Computed values

formula & system & method & remark & result \\
\hline
α-Al2O3 & N–C defect pair (NO–CO), charge 0, spin 1/2, about C1 symmetry, nucleus: Al with 5 O at 1.84 to 2.01 Å and 1 N at 1.92 Å, 2.81 Å from the atom with the most spin & DD-PBE0 on HSE06 geometries & - & net spin on the atom (in its Voronoi cell) 0.017 electrons \\
reaction Mo(N(CH3)2)* + O* → Mo(CH3NCH2)* + OH* on Mo(321) & - & r2SCAN+rVV10//rev-vdW-DF2 & this method puts whole depositions too far uphill & reaction energy (each species adsorbed separately) -0.01 eV \\
free-standing HfO2 slab (parent phase: antipolar orthorhombic Pbca, orientation: (100), cation layers: 6) & orientation given for a 10.0 × 5.2 × 5.0 Å bulk cell, excess oxygen bound as peroxide, 1 O per 26 Å² cell on each surface & one-shot HSE06 on r2SCAN+rVV10 orbitals and geometries & not checked against measurements; the k-mesh can miss a band edge & electron affinity (from the bulk band edge, mean of both faces) 2.52 eV \\
H-decorated Zn_In defect in the near-interface region of a-Al2O3 on bixbyite In2O3(001) & 3.9 Å inside the bixbyite In2O3 layer, measured from interface 1 & HSE06 & one site in one model; shallow levels aren't counted & stable charge with the Fermi level at the VBM of bixbyite In2O3 2 e; stable charge with the Fermi level at the CBM of bixbyite In2O3 0.00 e \\
the reaction SiI2OCH3* → SiIOCH3* + I* on Si-terminated TaSi2(10-12) & - & RPBE//rev-vdW-DF2 & - & activation barrier from the adsorbed reactant 0.30 eV \\
otherwise Cl-terminated Si(001)-(2×1) & reaction GeH3CH3(g) → GeH2CH3* + H* (dissociative adsorption) at the two atoms of one dimer (bare Si and bare Si), 2.36 nm² surface cell & transition-state theory on RPBE//r2SCAN+rVV10 & r2SCAN+rVV10 missed its lab check on barriers & log10 of the rate of crossing the barrier in s⁻¹ (from the gas at 1 Torr, per free site, 400 °C) 0.5; log10 of the rate of crossing the barrier in s⁻¹ (from the gas at 1 Torr, per free site, 600 °C) 0.8; log10 of the rate of crossing the barrier in s⁻¹ (from the gas at 1 Torr, per free site, 800 °C) 1.1; log10 of the rate of crossing the barrier in s⁻¹ (from the gas at 1 Torr, per free site, 1000 °C) 1.3 \\
anatase modification of TiO2 & (100) film at +2% biaxial strain, space group Imma, the ideal anatase cell's axes, single domain at 0 K and fixed strain & PBEsol & the same calculation in r2SCAN+rVV10 missed its lab check & permittivity between fields of ±1 MV/cm (normal to the film) 51.6; polarization induced by 1 MV/cm (normal to the film) 4.48 μC/cm²; energy density stored at 1 MV/cm (normal to the film) 2.23 J/cm³ \\
Ruddlesden-Popper form of Sr2HfO4 & stress-free, space group P42/ncm, the ideal Ruddlesden-Popper cell's axes a ≤ b, single domain at 0 K and fixed strain & PBEsol & - & static permittivity along a 23.6; static permittivity along b 23.6; static permittivity along c 14.7 \\